First-principles data

Task: estimate the RPBE//rev-vdW-DF2 result for adsorbed Ru(acac)2(CO)2 → adsorbed Ru(acac)(CO)2 + adsorbed acac on Ru(0001) pre-covered by NH at 3.8 nm⁻² (1.59 nm² cell, acac: acetylacetonate) (remark: DFT didn't follow the whole path; the clean surface's value is doubtful).
Answer: transition-state destabilization relative to the clean surface, both energies referenced to the gas (positive = less stable) 0.64 eV

Task: estimate the optB88-vdW//rev-vdW-DF2 result for the reaction Ni(CH2CHCH2)(Cp)* → Ni(cyclo[CCHCHCHCH])(CH2CHCH2)* + H* on Ni/Si-terminated NiSi(111) precovered with 3.5 CH3 per nm² (surface cell area 1.16 nm²) (remark: the same calculation in rev-vdW-DF2 missed its lab check on clean surfaces' barriers; the barrier may be far too high, as the path may not begin at the reactant's lowest pose; the layer rearranges into a higher form than its reference, and a lower one may exist; it binds differently on the clean surface).
Answer: transition-state destabilization relative to the clean surface, both energies referenced to the gas (positive = less stable) 0.81 eV

Task: estimate the rev-vdW-DF2 result for the reaction CH3OH* → CH3* + OH* on Rh(211) precovered with 1.7 hfac per nm² (1.78 nm² cell, hfac: hexafluoroacetylacetonate) (remark: this method missed its lab check on clean surfaces' barriers; the layer has a lower arrangement that the search missed; the search may have missed a lower arrangement of the layer; the clean surface's cell may differ in width).
Answer: transition-state destabilization relative to the clean surface, both energies referenced to the gas (positive = less stable) -0.28 eV

Task: estimate the optB88-vdW//rev-vdW-DF2 result for H2* → 2 H* on EtCp/Ir(211) at 2.2 EtCp nm⁻² (surface cell area 1.82 nm²) (remark: the same calculation in rev-vdW-DF2 missed its lab check on clean surfaces' barriers; the saddle is mainly another motion than the bond's breaking; the clean surface's cell may differ in width; the clean surface's value is doubtful).
Answer: transition-state destabilization relative to the clean surface, both energies referenced to the gas (positive = less stable) -0.04 eV